First-principles data

Formula  Case  Functional  Remark  Result
hydroxylated α-Al2O3 (0001) with a bridging OH density of 15.3 nm⁻²  reaction O-SiHCl2* + H2O → O-SiHCl(OH)* + HCl (co-reactant's ligand exchange; following O-H* + SiHCl3 → O-SiHCl2* + HCl; the grafted Si is bonded to one O of the surface), 1.37 nm² cell  transition-state theory on HSE06-D3(BJ)//r2SCAN+rVV10  r2SCAN+rVV10 missed its lab check on barriers  lg(k/s⁻¹) for passage over the barrier from the adsorbed state at 300 °C 7.8; lg(k/s⁻¹) for passage over the barrier from the adsorbed state at 400 °C 8.4
(0001) surface of β-Si3N4 covered with NH2 (6.0 nm⁻²) and NH (6.0 nm⁻²)  reaction N-H* + B(OMe)3 → N-B(OMe)2* + MeOH (first ligand exchange), 1.50 nm² cell  transition-state theory on HSE06-D3(BJ)//r2SCAN+rVV10  r2SCAN+rVV10 missed its lab check on barriers  lg(k/s⁻¹) for passage over the barrier from the adsorbed state at 100 °C -2.8; lg(k/s⁻¹) for passage over the barrier from the adsorbed state at 200 °C 0.2; lg(k/s⁻¹) for passage over the barrier from the adsorbed state at 300 °C 2.2; lg(k/s⁻¹) for passage over the barrier from the adsorbed state at 400 °C 3.6
α-cristobalite SiO2(101) with 4.9 single silanols per nm²  reaction O-InMe2* + MeOH → O-InMe(OMe)* + CH4 (co-reactant's ligand exchange; following O-H* + InMe3 → O-InMe2* + CH4; the grafted In is bonded to one O and one OH of the surface), 1.63 nm² cell  transition-state theory on rev-vdW-DF2//r2SCAN+rVV10  r2SCAN+rVV10 missed its lab check on barriers  lg(k/s⁻¹) for passage over the barrier from the adsorbed state at 100 °C -1.7; lg(k/s⁻¹) for passage over the barrier from the adsorbed state at 200 °C 1.2; lg(k/s⁻¹) for passage over the barrier from the adsorbed state at 300 °C 3.2; lg(k/s⁻¹) for passage over the barrier from the adsorbed state at 400 °C 4.5
otherwise uncovered Si0.5Ge0.5(001)-2×1, commensurate with the silicon lattice at −2.0% strain  reaction NH* → N* + H* (decomposition of an adsorbed fragment; the group's H moves to a surface Ge atom that is two bonds from its site) bridging the two atoms of one dimer (Si and Si), 2.36 nm² cell  transition-state theory on rev-vdW-DF2//r2SCAN+rVV10  r2SCAN+rVV10 missed its lab check on barriers; one random arrangement of the alloy  log10 of the rate constant in s⁻¹ at 400 °C 0.9; log10 of the rate constant in s⁻¹ at 600 °C 3.7; log10 of the rate constant in s⁻¹ at 800 °C 5.4; log10 of the rate constant in s⁻¹ at 1000 °C 6.6
H-covered Si(111)  reaction SnCl2(g) + H* → SnHCl2* (insertion in a surface bond) at a surface Si atom, 1.15 nm² cell  transition-state theory on r2SCAN+rVV10  not checked against measurements  lg(k/s⁻¹) for passage over the barrier from the adsorbed state at 800 °C 5.6; lg(k/s⁻¹) for passage over the barrier from the adsorbed state at 1000 °C 6.6
H-terminated Ge(110) except at the reaction site  reaction SiCl3* + H* → SiCl2* + HCl(g) (elimination from an adsorbed fragment; the group's Cl leaves with the other site's H) at two bonded surface atoms (Ge-SiCl3 and Ge-H), 1.36 nm² cell  transition-state theory on r2SCAN+rVV10  not checked against measurements; a state with two lone dangling bonds may have a lower, spin-polarized form  log10 of the rate constant in s⁻¹ at 300 °C -8.0; log10 of the rate constant in s⁻¹ at 400 °C -4.8; log10 of the rate constant in s⁻¹ at 500 °C -2.5
hydroxylated wurtzite ZnO(0001) with 5.6×10¹⁴ cm⁻² bridging OH groups  reaction O-InMe(dmp)* + H2O → O-In(OH)(dmp)* + CH4 (co-reactant's ligand exchange; following O-H* + InMe2(dmp) → O-InMe(dmp)* + CH4; the grafted In is bonded to one O and one OH of the surface; dmp = 3-dimethylaminopropyl), 1.08 nm² cell  transition-state theory on ωB97M-V//r2SCAN+rVV10  r2SCAN+rVV10 missed its lab check on barriers; a higher saddle may lie on the way; other bonds change too; the polar slab has an unscreened field; the reference surface relaxed to a lower form  common logarithm of the rate constant in s⁻¹ for the adsorbed reactant to cross the barrier at 400 °C 2.0
hydroxylated monoclinic HfO2(-111) with 2.3 terminal and 2.3 bridging OH/nm²  reaction O-H* + Cu(hfac)(vtms) → O-Cu(vtms)* + Hhfac (first ligand exchange; vtms = vinyltrimethylsilane), 1.31 nm² cell  transition-state theory on r2SCAN+rVV10  this method missed its lab check on barriers; a higher saddle may lie on the way; a lower path may exist; other bonds change too; the products lie above the transition state  common logarithm of the rate constant in s⁻¹ for the adsorbed reactant to cross the barrier at 100 °C -13.0; common logarithm of the rate constant in s⁻¹ for the adsorbed reactant to cross the barrier at 200 °C -7.4; common logarithm of the rate constant in s⁻¹ for the adsorbed reactant to cross the barrier at 300 °C -3.7; common logarithm of the rate constant in s⁻¹ for the adsorbed reactant to cross the barrier at 400 °C -1.2
amorphous Si2N2O with surface concentrations [NH2] = 1.7 nm⁻², [OH] = 3.4 nm⁻² and [NH] = 3.4 nm⁻²  etch step (*N)(*O)2Si(NH2) + HCl(g) → (*N)(*O)2SiCl + NH3(g) (HCl replacing NH2), at the Si that starts bonded to O at 1.63, O at 1.64, N at 1.71 and N at 1.72 Å, whose 1.71 Å bond breaks, 1.18 nm² cell  transition-state theory on r2SCAN+rVV10  this method missed its lab check on barriers; a higher saddle may lie on the way; a proton is already shared or passed in the adsorbed state; its edge-sharing tetrahedra may be unusually reactive; one patch of a glass that a learned potential made; one site of one small amorphous model; the saddle covers only a later part of the step; the surface is metastable, as it has a lower form  log10 of the rate constant in s⁻¹ for passage from the adsorbed state through the TS at 25 °C 0.7; log10 of the rate constant in s⁻¹ for passage from the adsorbed state through the TS at 250 °C 6.0; log10 of the rate constant in s⁻¹ for passage from the adsorbed state through the TS at 600 °C 8.8
Cl-covered Ge(001)-2×1  reaction Sn (second layer) + Ge (top layer) → Sn (top layer) + Ge (second layer) (direct exchange between the top two layers; the two bonded atoms swap places directly, with no adatom or vacancy to help), 2.56 nm² cell  transition-state theory on RPBE//r2SCAN+rVV10  not checked against measurements; a structure isn't fully relaxed; this method's largest rise lies between other states  log10 of the rate constant in s⁻¹ at 300 °C 1.1; log10 of the rate constant in s⁻¹ at 400 °C 3.1; log10 of the rate constant in s⁻¹ at 500 °C 4.5
otherwise hydrogen-covered InN(0001) surface  reaction B(C2H5)3(g) + NH2* → NH(B(C2H5)2)* + C2H6(g) (exchange with a surface group; the two bonds swap partners) at a surface In atom, H on three top atoms in four, a neighbouring In bears H, 1.30 nm² cell  transition-state theory on r2SCAN+rVV10  not checked against measurements; the surface rearranged as it relaxed  log10[k(400 °C)/s⁻¹], starting from an intermediate 3.6; log10[k(550 °C)/s⁻¹], starting from an intermediate 5.3; log10[k(700 °C)/s⁻¹], starting from an intermediate 6.5